Q: What does PBEsol give for InAlP$_2$ (P3m1) ((0001) plane strained biaxially by -1.6%)?
A: The elastic constant C13 is 46.21 GPa, the elastic constant C33 is 164.6 GPa, the elastic constant C44 is 29.08 GPa, the energy relative to the unstrained cell is 6.009 meV/atom, the mean in-plane stress, positive in tension is -2.690 GPa and the Poisson's ratio (Hill average) is 0.306.

Task: estimate the PBEsol result for MoAlN$_2$ (P3m1).
Answer: elastic constant C13 168.1 GPa, elastic constant C33 520.4 GPa, elastic constant C44 60.02 GPa, Drude plasma energy (mean over directions) 3.610 eV, Drude plasma energy (in the basal plane) 3.573 eV and Drude plasma energy (along c) 3.683 eV

Q: What does PBEsol give for TiTaN (P3m1)?
A: The elastic constant C13 is 136.8 GPa, the elastic constant C33 is 461.3 GPa, the elastic constant C44 is 118.8 GPa, the Drude plasma energy (mean over directions) is 3.161 eV, the Drude plasma energy (in the basal plane) is 2.930 eV and the Drude plasma energy (along c) is 3.579 eV.

Task: estimate the PBEsol result for TaVN (P3m1).
Answer: elastic constant C13 178.0 GPa, elastic constant C33 458.4 GPa, elastic constant C44 115.2 GPa, Drude plasma energy (mean over directions) 5.093 eV, Drude plasma energy (in the basal plane) 4.915 eV and Drude plasma energy (along c) 5.432 eV

Q: What does PBEsol give for ScGa$_2$AlN$_4$ (P$\bar{4}$2m)?
A: The elastic constant C13 is 145.6 GPa, the elastic constant C33 is 230.1 GPa, the elastic constant C44 is 105.1 GPa, the Poisson's ratio (Hill average) is 0.315, the longitudinal speed of sound in a polycrystal is 7.665 km/s and the transverse speed of sound in a polycrystal is 3.981 km/s.

Q: What does r²SCAN give for TiWGe$_2$ (P4mm)?
A: The elastic constant C13 is 114.1 GPa, the elastic constant C33 is 355.3 GPa, the elastic constant C44 is 74.25 GPa, the Drude plasma energy (mean over directions) is 5.268 eV, the Drude plasma energy (in the basal plane) is 6.055 eV and the Drude plasma energy (along c) is 3.154 eV.

Task: estimate the PBEsol result for BeZn$_2$S$_3$ (P3m1).
Answer: elastic constant C13 48.51 GPa, elastic constant C33 167.6 GPa, elastic constant C44 35.77 GPa, Poisson's ratio (Hill average) 0.293, longitudinal speed of sound in a polycrystal 6.068 km/s and transverse speed of sound in a polycrystal 3.282 km/s

Task: estimate the PBEsol result for SnCu$_2$ (I4/mmm).
Answer: elastic constant C13 98.86 GPa, elastic constant C33 203.3 GPa, elastic constant C44 52.77 GPa and Poisson's ratio (Hill average) 0.395